Rh₂Sb–Ge(111) interface by DFT (r2SCAN) -> specific interface energy γ_i 0.00 J/m2
SrSi–Si(001) interface, with Sn segregation by DFT (r2SCAN) -> specific interface energy γ_i 0.42 J/m2
VZn₃–ZnTe(001) interface by DFT (r2SCAN) -> specific interface energy γ_i 0.99 J/m2
YH2 on InP(001) by DFT (r2SCAN) -> specific interface energy γ_i -0.86 J/m2
Zr3Si2 on InGaAs2(110) by DFT (r2SCAN) -> specific interface energy γ_i 0.58 J/m2
WN on c-BN(001) by DFT (r2SCAN) -> specific interface energy γ_i 1.18 J/m2
RhBi–O-terminated diamond(110) interface by DFT (r2SCAN) -> specific interface energy γ_i 1.74 J/m2
AuIn2 on AlGaAs2(001) by DFT (r2SCAN) -> specific interface energy γ_i 0.73 J/m2
Ag3Sn on AlN(10-10) by DFT (r2SCAN) -> specific interface energy γ_i 1.94 J/m2
Pd₃P–AlN(0001) interface by DFT (r2SCAN) -> specific interface energy γ_i 1.75 J/m2
TiRe–ZnO(0001̄) interface by DFT (r2SCAN) -> specific interface energy γ_i -1.61 J/m2
ErAu–Ge(111) interface by DFT (r2SCAN) -> specific interface energy γ_i 0.03 J/m2
ScAs–InAlAs₂(001) interface by DFT (r2SCAN) -> specific interface energy γ_i 1.22 J/m2
MgPd on AlN(000-1) by DFT (r2SCAN) -> specific interface energy γ_i 1.93 J/m2
InBi–4H-SiC(0001̄) interface by DFT (r2SCAN) -> specific interface energy γ_i 2.13 J/m2
PdSi–BeTe(001) interface by DFT (r2SCAN) -> specific interface energy γ_i 0.83 J/m2
MoIr3 on In2AsP(110) by DFT (r2SCAN) -> specific interface energy γ_i 1.15 J/m2
AuGa2 on ZnS(110) by DFT (r2SCAN) -> specific interface energy γ_i 0.71 J/m2
WSi₂–Si(001) interface, with Ag segregation by DFT (r2SCAN) -> specific interface energy γ_i 1.76 J/m2
HfRh–Si(111) interface by DFT (r2SCAN) -> specific interface energy γ_i -0.15 J/m2
Ni₂P–4H-SiC(0001) interface by DFT (r2SCAN) -> specific interface energy γ_i 1.41 J/m2
YSi–Si(110) interface by DFT (r2SCAN) -> specific interface energy γ_i 0.91 J/m2
LaPd₃–BeTe(110) interface by DFT (r2SCAN) -> specific interface energy γ_i -0.13 J/m2
NbC–β-Ga₂O₃(100) interface by DFT (r2SCAN) -> specific interface energy γ_i 1.30 J/m2
Eu on InGaAs2(001) by DFT (r2SCAN) -> specific interface energy γ_i -3.60 J/m2
Mo₃Ga–N-terminated diamond(110) interface by DFT (r2SCAN) -> specific interface energy γ_i 6.22 J/m2
Be–AlGaSb₂(110) interface by DFT (r2SCAN) -> specific interface energy γ_i 1.66 J/m2
Ru₂Si–Si(111) interface, with Zn segregation by DFT (r2SCAN) -> specific interface energy γ_i 0.25 J/m2
TiP–6H-SiC(0001) interface by DFT (r2SCAN) -> specific interface energy γ_i 2.27 J/m2
HfSn–GaP(001) interface by DFT (r2SCAN) -> specific interface energy γ_i 0.43 J/m2
Ti₃SiC₂–6H-SiC(0001̄) interface by DFT (r2SCAN) -> specific interface energy γ_i 0.56 J/m2
Ti₅Sn₃–6H-SiC(0001) interface by DFT (r2SCAN) -> specific interface energy γ_i 1.61 J/m2